Calculations on interstitial vanadium diffusion in tetragonal germanium(IV) oxide (path: the lowest for long-range travel along one line, charge +3) with GGA-PBEsol (remark: the supercell may bias an open shell's anisotropy; not checked against measurements) yield a strain derivative of the migration barrier for biaxial strain in the (001) plane (tensile positive) of -58 meV/% and a dE_m/dε (uniaxial stress ∥ [100], tensile ε > 0) of -14 meV/%.
With HSE, we obtain for Co_i diffusion in rhombohedral perovskite lanthanum aluminium oxide (path: the lowest for long-range travel, charge 0) (remark: rough, as the host's stress is far from linear; a rival form or path lies close; the supercell may bias an open shell's anisotropy; depends on the cell's size; not checked against measurements) a strain derivative of the migration barrier for biaxial strain in the (001) plane (tensile positive) of -11 meV/%, a min. dE_m/dε over orientations (uniaxial stress ∥ [100], tensile ε > 0) of -30 meV/% and a largest (most positive) strain coefficient of the migration energy among orientations, under uniaxial tension along [100] of 49 meV/%.